- HfSSe-on-GaSe heterobilayer in the AbbA CbA stacking, HfSSe planes S-Hf-Se bottom to top, stacking listed bottom to top, anions in uppercase, layers strained to a common in-plane lattice constant: r2SCAN+rVV10 (remark: not checked against measurements) valence band maximum relative to the vacuum above (at 0.17 of the way from Γ to K) -6.067 eV, share of the valence band maximum on layer 1 from the bottom 87 %, share of the valence band maximum on layer 2 from the bottom 13 %, conduction band minimum relative to the vacuum above (at M) -5.014 eV, share of the conduction band minimum on layer 1 from the bottom 1 %, share of the conduction band minimum on layer 2 from the bottom 99 %
- 6-layer MoS$_{2}$ multilayer stacked AbA BcB CaC AbA BcB AbA from the bottom up, stacking listed bottom to top, anions in uppercase: HSE06 on r2SCAN+rVV10 geometries (remark: not checked against measurements) valence band maximum relative to the vacuum above (at Γ) -5.746 eV, share of the valence band maximum on layer 1 from the bottom 0.00 %, share of the valence band maximum on layer 2 from the bottom 3 %, share of the valence band maximum on layer 3 from the bottom 15 %, share of the valence band maximum on layer 4 from the bottom 36 %, share of the valence band maximum on layer 5 from the bottom 37 %
- single-layer α-In$_{2}$Se$_{3}$-structured Ga$_{2}$SSe$_{2}$ with atomic planes S/Ga/Se/Ga/Se from the bottom up, optimized from a polar initial structure, lower metal tetrahedrally and upper metal octahedrally coordinated: HSE06 on r2SCAN+rVV10 geometries (remark: not checked against measurements) valence band maximum relative to the vacuum above (at 0.28 of the way from Γ to M) -6.484 eV, conduction band minimum relative to the vacuum above (at Γ) -4.950 eV
- 4-layer GaSe with AbbA BccB CaaC AccA stacking, stacking listed bottom to top, anions in uppercase: rev-vdW-DF2 with spin-orbit coupling (remark: not checked against measurements) valence band maximum relative to the vacuum above (at 0.11 of the way from Γ to K) -5.425 eV, share of the valence band maximum on layer 1 from the bottom 14 %, share of the valence band maximum on layer 2 from the bottom 35 %, share of the valence band maximum on layer 3 from the bottom 36 %, share of the valence band maximum on layer 4 from the bottom 15 %, conduction band minimum relative to the vacuum above (at Γ) -4.416 eV
- bilayer of MoSiGeN4 (N-Ge-N-Mo-N-Si-N from the bottom) on MoSiGeN4 (N-Si-N-Mo-N-Ge-N from the bottom) in AbBcBbA BaAcAaB stacking, stacking listed bottom to top, anions in uppercase: rev-vdW-DF2 (remark: not checked against measurements) valence band maximum relative to the vacuum above -5.287 eV, conduction band minimum relative to the vacuum above -4.061 eV
- bilayer of BiTeI (I-Bi-Te from the bottom) on BiTeI (Te-Bi-I from the bottom) in AbC AbC stacking, stacking listed bottom to top, anions in uppercase: LDA (remark: not checked against measurements) valence band maximum relative to the vacuum above -5.649 eV, conduction band minimum relative to the vacuum above -4.310 eV
- bilayer of GaSe-type Ga2SSe (Se-Ga-Ga-S from the bottom) on GaS in AbbA BccB stacking, stacking listed bottom to top, anions in uppercase, layers strained to a common in-plane lattice constant: rev-vdW-DF2 (remark: not checked against measurements) valence band maximum relative to the vacuum above -6.200 eV, conduction band minimum relative to the vacuum above -4.470 eV
- 1L-NbOI$_{2}$ (NbOI$_{2}$-type), +4% uniaxial strain along the halogen-bridged axis, other axis clamped, relaxed from a polar start: r2SCAN+rVV10 (remark: not checked against measurements) valence band maximum relative to the vacuum above (at X) -5.487 eV, conduction band minimum relative to the vacuum above (at Γ) -4.500 eV
- PtS$_{2}$(1L)/Ga$_{2}$Te$_{3}$(1L) stack (polar Ga$_{2}$Te$_{3}$, α-In$_{2}$Se$_{3}$ prototype), (2×2)/(√3×√3)R30° supercell, polar layer strained to match, polarization pointing away from PtS$_{2}$ on its octahedral side: r2SCAN+rVV10 (remark: not checked against measurements) valence band maximum relative to the vacuum above (at 0.47 of the way from Γ to K in the supercell's folded zone) -5.510 eV, share of the valence band maximum on layer 1 from the bottom 100 %, share of the valence band maximum on layer 2 from the bottom 0.00 %, conduction band minimum relative to the vacuum above (at M in the supercell's folded zone) -5.165 eV, share of the conduction band minimum on layer 1 from the bottom 91 %, share of the conduction band minimum on layer 2 from the bottom 9 %
- bilayer CaBr$_{2}$ in the CdI$_{2}$ structure, parallel, AbC AbC stacked, stacking listed bottom to top, anions in uppercase: HSE06 on r2SCAN+rVV10 geometries (remark: not checked against measurements) valence band maximum relative to the vacuum above (at 0.22 of the way from Γ to M) -8.273 eV, share of the valence band maximum on layer 1 from the bottom 50 %, share of the valence band maximum on layer 2 from the bottom 50 %, conduction band minimum relative to the vacuum above (at M) -2.161 eV, share of the conduction band minimum on layer 1 from the bottom 50 %, share of the conduction band minimum on layer 2 from the bottom 50 %
- AcBbA BcCaB-stacked bilayer In$_{2}$Te$_{3}$ (α-In$_{2}$Se$_{3}$ structure) with the tetrahedral sides facing each other, stacking listed bottom to top, anions in uppercase: LDA (remark: not checked against measurements; a layer's own planes slip at some shifts, so it may keep its form only by symmetry) valence band maximum relative to the vacuum above -5.616 eV, conduction band minimum relative to the vacuum above -5.212 eV
- a bilayer of MoSiGeN4 (N-Si-N-Mo-N-Ge-N from the bottom) on WSi2N4 in AbBcBbA CaAbAaC stacking, sites lettered from the bottom, anions in capitals, strained to a common lattice: rev-vdW-DF2 with spin-orbit coupling (remark: not checked against measurements) valence band maximum relative to the vacuum above (at Γ) -5.987 eV, share of the valence band maximum on layer 1 from the bottom 72 %, share of the valence band maximum on layer 2 from the bottom 28 %, conduction band minimum relative to the vacuum above (at K) -4.525 eV, share of the conduction band minimum on layer 1 from the bottom 0.00 %, share of the conduction band minimum on layer 2 from the bottom 100 %
- bilayer of H-MoSTe (S-Mo-Te from the bottom) on H-MoSTe (Te-Mo-S from the bottom) in AbA BaB stacking, stacking listed bottom to top, anions in uppercase: optB86b-vdW (remark: not checked against measurements) valence band maximum relative to the vacuum above -3.906 eV, conduction band minimum relative to the vacuum above -3.551 eV
- a CuInP2S6-type monolayer of CuBiP2Se6, relaxed from a polar start, dipole pointing up: r2SCAN+rVV10 (remark: not checked against measurements; another form is lower than the polar one) valence band maximum relative to the vacuum above (at 0.50 of the way from Γ to M) -5.690 eV, conduction band minimum relative to the vacuum above (at Γ) -3.988 eV
- bilayer ZnCl$_{2}$ in the CdI$_{2}$ structure, parallel, AbC AbC stacked, stacking listed bottom to top, anions in uppercase: optB86b-vdW (remark: not checked against measurements) valence band maximum relative to the vacuum above -7.894 eV, conduction band minimum relative to the vacuum above -3.555 eV
- ZrSSe (S-Zr-Se from the bottom) on SnS$_{2}$ bilayer with both layers on AbC sites, stacking listed bottom to top, anions in uppercase, layers strained to a common in-plane lattice constant: rev-vdW-DF2 (remark: not checked against measurements) valence band maximum relative to the vacuum above -5.977 eV, conduction band minimum relative to the vacuum above -5.549 eV